According to r2SCAN+rVV10, the 193Ir Mössbauer effect in tetragonal La5IrS4 [I4/mmm] has an Ir isomer shift δ (vs. Ir metal) of 3.58 mm/s. According to r2SCAN meta-GGA, the 193Ir Mössbauer effect in pyrochlore Pb2Ir2O7 has an Ir isomer shift δ (vs. Ir metal) of -1.10 mm/s. According to r2SCAN meta-GGA, the 193Ir Mössbauer effect in cubic Hf2MnIr [Fm-3m] has an Ir isomer shift δ (vs. Ir metal) of 1.72 mm/s and an Ir quadrupole splitting of 0.00 mm/s. At the r2SCAN meta-GGA level, the 193Ir Mössbauer effect in tetragonal Y2RhIrB2N2 [P-4m2] shows an Ir isomer shift δ (vs. Ir metal) of 0.93 mm/s.